Simulation summary

amorphous Ga-Zn oxide (Ga:Zn = 2:1), Zn atom (bonded to 4 O at 1.93 to 2.05 Å), defect-free, quenched sample 6 | HSE06 on r2SCAN geometries (remark: such values missed their lab check; a learned potential made the glass) | ⁶⁷Zn quadrupolar coupling constant C_Q 32.2 MHz
amorphous indium gallium oxide with an atomic In:Ga ratio of 2:1, In atom (bonded to 6 O at 2.06 to 2.30 Å), quenched structure 3, no defects | HSE06 on r2SCAN geometries (remark: such values missed their lab check, which had only other elements; a learned potential made the glass) | QCC C_Q for In-115 -99 MHz
(11-20) face of 4H-SiC, initially bare, after uptake of 3.7 F per square nanometre, 1.07 nm^2 surface supercell | r2SCAN+rVV10 | Q_Bader (mean) of added F bound to 1 Si -0.88 e | mean F-Si bond length for added fluorine bonded to 1 Si 1.594 Å
interstitial O near the interface of amorphous Al2O3 on amorphous In3GaZn2O8, 2.5 Å into the amorphous In3GaZn2O8 from interface 2, bonded to 1 Ga + 2 In + 1 Zn at charge +1, bonded to 3 In + 1 Zn at charge -2, Fermi level at the VBM of amorphous In3GaZn2O8, against O2 molecules | HSE06 (remark: one site in one model; the defect moves or rebonds away from this site; not checked against measurements) | formation energy (q = +1) 0.23 eV
(101) face of α-cristobalite SiO2 carrying 4.9 OCH3 per nm², etch step (*O)3Si(OCH3) + HF(g) + NH3(g) → (*O)2SiF(OCH3) + *OH + NH3(g) (HF breaking the Si-O back bond, with NH3 as the proton's relay), supercell cross-section 1.63 nm² | rev-vdW-DF2//r2SCAN+rVV10 (remark: r2SCAN+rVV10 missed its lab check on barriers; a better way to the gas may need less) | overall reaction barrier, taken as the greatest climb from any state to a later one on the energy profile including desorption 1.55 eV
dissociation of adsorbed CuI into Cu and I on the Al-terminated (001) surface of θ-CuAl2 at a CH3CH(CH2)CH3 precoverage of 3.4 nm⁻², cell cross-section 1.46 nm^2 | harmonic transition-state theory on r2SCAN+rVV10//rev-vdW-DF2 (remark: the same calculation in rev-vdW-DF2 missed its lab check on clean surfaces' barriers; the surface itself rearranges; DFT didn't follow the whole path) | decadic logarithm of the forward rate coefficient in s⁻¹ at 200 °C 9.8 | decadic logarithm of the forward rate coefficient in s⁻¹ at 300 °C 10.2 | decadic logarithm of the forward rate coefficient in s⁻¹ at 400 °C 10.5 | log10 of the reverse reaction rate per site in s⁻¹ at unit coverages and 300 °C 7.7 | log10 of the reactive sticking coefficient at 300 °C, neglecting site blocking by the layer 0.0
OH-functionalized Si(111) surface with one group bonded to each top-layer Si, band of the umbrella of CH3 bonded to Si (3 modes per cell) at the reacting site after the step O-H* + SiMe3(NMe2) → O-SiMe3* + HNMe2, supercell cross-section 1.2 nm² | PBEsol (remark: not checked against measurements; an idealized termination; the product may have lower forms) | integrated IR absorption intensity per cell, polarised along the surface normal 25 km/mol
reactant complex of the gas-phase abstraction Ru(chd)(CO)3 + O → Ru(cyclo[CH2CHCHCHCHCH])(CO)3 + OH, triplet; chd: 1,3-cyclohexadiene | ωB97M-V//ωB97X-D3(BJ) (remark: not checked against measurements) | 298 K enthalpy referenced to the isolated reactants -108.5 kJ/mol
SiH(CH3)3* → SiH(CH3)2* + CH3* on Mo(110) with 7.1 CH3/nm² preadsorbed, cell cross-section 1.12 nm^2 | harmonic transition-state theory on RPBE//rev-vdW-DF2 (remark: the layer rearranges into a higher form than its reference, and a lower one may exist; only an estimate, as no saddle converged; may be too fast, as any rise to the separated fragments isn't counted) | log10 of the reactive sticking coefficient at 300 °C, neglecting site blocking by the layer -39.4
amorphous gallium zinc oxide with an atomic Ga:Zn ratio of 1:2, O atom (bonded to 1 Ga and 3 Zn; 3.89 Å from the defect) at an O vacancy (charge +2; the missing O was bonded to 2 Ga and 2 Zn; nearest metals Zn at 2.1 Å, Ga at 2.2 Å, Ga at 2.5 Å, Zn at 2.6 Å and Zn at 3.1 Å) | HSE06 on r2SCAN geometries (remark: such values missed their lab check; a learned potential made the glass; includes a lasting rearrangement of the glass; the sign means little, as η is near 1) | ¹⁷O quadrupole coupling C_Q (eQV_zz/h) -1.86 MHz
PF3 adsorbed on Ni-terminated δ-Ni2Si(100) (axes b < a < c) precovered with 8.6 SiCl per nm², cell cross-section 1.05 nm^2 | rev-vdW-DF2 (remark: the layer rearranges into a lower form than its reference) | fluorine–phosphorus bond length in the adsorbate 1.59 Å
hydroxylated monoclinic HfO2(001), with 7.6 bridging OH per nm², C atom (bonded to H and 2 C; one of 3 alike) of intact adsorbed HfCp(NMe2)3, coverage 0.95 per nm² | r2SCAN+rVV10 (remark: partly dissociated, with a bond stretched by over 18%; at best metastable, as a reacted form is lower) | bond distance R(C–H) 1.08 Å | shortest C–C bond length 1.39 Å | upper end of the C–C bond-length range 1.41 Å | height z (z = 0 at the top heavy atom of the adsorbate-free surface) 2.4 Å